| crystal | symmetry | case | theory | remark | result |
|---|---|---|---|---|---|
| gas-phase dissociative ionization e⁻ + Cr(CO)5(SMe2) → Cr(CO)5⁺ + Me2S + 2 e⁻ | - | - | r²SCAN-D4//ωB97X-D3(BJ) | not checked against measurements; the double hybrid and the other functionals disagree; a ground state's spin is unsure | thermochemical threshold energy at 0 K 9.86 eV |
| interstitial O near the interface of SiO2 on Si(111) | - | 0.7 Å into the Si from interface 2, bonded to 2 Si at charge 0, bonded to 2 Si at charge -2 | TASK | one site in one model; shallow levels aren't counted; the defect moves or rebonds away from this site | stable charge across the gap of Si 0.00 e |
| Nb7B4C4 | Immm | r2SCAN structure, axes a < b < c | HSE | - | ballistic conductance per area (across the (001) plane) 0.156 ×10¹⁵ S/m²; ballistic conductance per area (across the (100) plane) 0.475 ×10¹⁵ S/m²; ballistic conductance per area (across the (010) plane) 0.419 ×10¹⁵ S/m²; ballistic conductance per area (across the (110) plane) 0.431 ×10¹⁵ S/m²; ballistic conductance per area (across the (101) plane) 0.473 ×10¹⁵ S/m²; ballistic conductance per area (across the (011) plane) 0.418 ×10¹⁵ S/m² |
| H-terminated Si(100)-(2×1) (one H per dimer atom) | - | band of the skeletal bend at C bonded to three C and Hf (mixed with the skeletal bend at CH bonded to two C and Hf; the higher in wavenumber of 2 such; 2 modes per cell) at the reacting site after the step Si-H* + Hf(MeCp)2Me(OMe) → Si-Hf(MeCp)2(OMe)* + CH4, 1.2 nm² per periodic cell | r²SCAN+rVV10 | the product may have lower forms | harmonic wavenumber (intensity-weighted mean) 633 cm-1; harmonic wavenumber with D in place of H 555 cm-1 |
| NTa | P-62m | In diffusing by the vacancy mechanism, occupying the Ta lattice site, associated with a missing Ta atom | optB86b-vdW on r²SCAN geometries | not checked against measurements; activation energies built on it missed their lab check | migration barrier (within the (001) plane) 4.41 eV; upper bound on the migration barrier (in all three dimensions) 6.00 eV; top of the highest hop in which the guest moves (above the lowest guest-vacancy pair) 0.71 eV |
| protolytic elimination of HCl from NbCl5 + CH3SH to form Nb(CH3S)Cl4 in the gas phase | - | - | ωB97M-V//ωB97X-D3(BJ) | this method missed its lab check on activation energies | activation enthalpy at 298 K (from separated reactants, singlet path) 17.6 kJ/mol |
| 4H-CSi | P63mc | P–F complex (P_C–F_C), 4H polytype, charge +1, spin 1/2, on the quasi-cubic site of C and the quasi-cubic site of C, about C1 symmetry, nucleus: C with 4 Si at 1.86 to 1.90 Å, 1.86 Å from the atom with the most spin | r²SCAN on HSE06 geometries | in a test radical the isotropic part was over 25% off the all-electron value | isotropic ¹³C hyperfine coupling a 44.5 MHz; axial ¹³C hyperfine coupling b (A∥ = a + 2b) 4.77 MHz |
| a-In-Zn-O (cation ratio In:Zn = 1:1) | - | O atom (bonded to 4 In; 3.13 Å from the defect) at an O vacancy (charge 0; the missing O was bonded to 3 In; nearest metals In at 2.0 Å, In at 2.3 Å, In at 2.6 Å, Zn at 3.2 Å and Zn at 3.3 Å) | HSE06 on r²SCAN geometries | such values missed their lab check; a learned potential made the glass; it may ionize in a larger cell | quadrupole coupling C_Q of ¹⁷O -3.04 MHz |